Calculated properties

Calculations on Cr3VO6 in No. 146 with r2SCAN+U yield a mass per unit volume of 5.12 g/cc and a ΔE vs. competing phases of 6 meV/atom.
Calculations on MgIrSi in No. 62 with r²SCAN yield a mass per unit volume of 8.81 g/cc, a ΔE vs. competing phases of -72 meV/atom, a cohesive energy Ec of 5.26 eV/atom and a DOS at EF of 0.35 per eV per atom.
Calculations on Ba2Ag3In2 in No. 63 with r²SCAN yield a mass per unit volume of 6.80 g/cc, a ΔE vs. competing phases of 47 meV/atom, a cohesive energy Ec of 2.86 eV/atom and a DOS at EF of 0.49 per eV per atom.
With r²SCAN, we obtain for Pt3In4 in No. 166 a mass per unit volume of 11.75 g/cc, a ΔE vs. competing phases of 62 meV/atom, a cohesive energy Ec of 4.36 eV/atom and a DOS at EF of 0.48 per eV per atom.
Calculations on Ti5Al2CN2 in No. 160 with r²SCAN yield a mass per unit volume of 4.40 g/cc, a ΔE vs. competing phases of 3 meV/atom, a cohesive energy Ec of 6.01 eV/atom and a DOS at EF of 0.46 per eV per atom.
Calculations on CaNiIn2 in No. 63 with r²SCAN yield a mass per unit volume of 6.40 g/cc, a ΔE vs. competing phases of 2 meV/atom, a cohesive energy Ec of 3.33 eV/atom and a DOS at EF of 0.46 per eV per atom.
With r²SCAN, we obtain for GdGa3 in No. 194 a mass per unit volume of 7.81 g/cc, a ΔE vs. competing phases of -5 meV/atom, a cohesive energy Ec of 3.71 eV/atom and a DOS at EF of 0.23 per eV per atom.
Calculations on Mg2CdTe3 in No. 9 with r2SCAN+rVV10 yield a mass per unit volume of 4.46 g/cc, a ΔE vs. competing phases of 2 meV/atom and a cohesive energy Ec of 2.94 eV/atom.
Calculations on Y2V2O7 in No. 227 with r²SCAN yield a mass per unit volume of 5.21 g/cc, a ΔE vs. competing phases of 49 meV/atom, a cohesive energy Ec of 6.65 eV/atom and a DOS at EF of 0.09 per eV per atom.
Calculations on Ba2Ti3O8 in No. 12 with r²SCAN yield a mass per unit volume of 4.83 g/cc, a ΔE vs. competing phases of 77 meV/atom and a cohesive energy Ec of 6.47 eV/atom. In the lab, Ba2Ti3O8 (phase not stated) shows a density of 5.91 g/cm³.
With r2SCAN+rVV10, we obtain for ZnInGaO4 in No. 160 a mass per unit volume of 6.45 g/cc, a ΔE vs. competing phases of 24 meV/atom and a cohesive energy Ec of 4.61 eV/atom. In experiments on ZnInGaO4 (R-3m), the density is 6.1 g/cm³ (single crystal, epitaxial film, X-ray reflectivity).
With r²SCAN, we obtain for Sc2Ir3Ge5 in No. 72 (non-spin-polarized) a mass per unit volume of 9.92 g/cc, a cohesive energy Ec of 5.50 eV/atom and a DOS at EF of 0.348 per eV per atom.